First-principles data

With r²SCAN, we obtain for Na3LaH2O2 (Pmma) a formation energy of -1.5 eV per atom. Calculations on Mo16Co16Ga15 (I-43m) with r²SCAN yield a formation energy of 0.0 eV per atom.